[DFT-r2SCAN] Zr4YN4 [No. 87]: mean linear thermal expansion at 300 K in the full quasi-harmonic approximation by r2SCAN = 6.7 10⁻⁶/K, share of the positive part of the expansion at 300 K that modes with a negative Grüneisen parameter cancel, by r2SCAN = 0.00 %
[DFT-r2SCAN] SnNiLa2O6 [No. 14]: mean linear thermal expansion at 300 K in the full quasi-harmonic approximation by r2SCAN = 8.0 10⁻⁶/K, share of the positive part of the expansion at 300 K that modes with a negative Grüneisen parameter cancel, by r2SCAN = 0.00 %
[r²SCAN+rVV10] Ga2Hg3S6 [No. 146]: mean linear thermal expansion at 300 K in the full quasi-harmonic approximation by r2SCAN = 8.5 10⁻⁶/K, share of the positive part of the expansion at 300 K that modes with a negative Grüneisen parameter cancel, by r2SCAN = 19 %
[DFT-r2SCAN] Hf2TaSi2 [P4/mbm]: mean linear thermal expansion at 300 K in the full quasi-harmonic approximation by r2SCAN = 6.7 10⁻⁶/K, share of the positive part of the expansion at 300 K that modes with a negative Grüneisen parameter cancel, by r2SCAN = 0.00 %
[DFT-r2SCAN] NbBO4 [I41/amd]: mean linear thermal expansion at 300 K in the full quasi-harmonic approximation by r2SCAN = 3.4 10⁻⁶/K, share of the positive part of the expansion at 300 K that modes with a negative Grüneisen parameter cancel, by r2SCAN = 3 %
[DFT-r2SCAN] Mg2GeO4 [Fd-3m]: mean linear thermal expansion at 300 K in the full quasi-harmonic approximation by r2SCAN = 6.9 10⁻⁶/K, share of the positive part of the expansion at 300 K that modes with a negative Grüneisen parameter cancel, by r2SCAN = 0.00 %
[DFT-r2SCAN] CaNi12B6 [R-3m]: mean linear thermal expansion at 300 K in the full quasi-harmonic approximation by r2SCAN = 9.4 10⁻⁶/K, share of the positive part of the expansion at 300 K that modes with a negative Grüneisen parameter cancel, by r2SCAN = 0.00 %
[r²SCAN+rVV10] Al2Te2Se [No. 44]: mean linear thermal expansion at 300 K in the full quasi-harmonic approximation by r2SCAN = 9.1 10⁻⁶/K, share of the positive part of the expansion at 300 K that modes with a negative Grüneisen parameter cancel, by r2SCAN = 0.00 %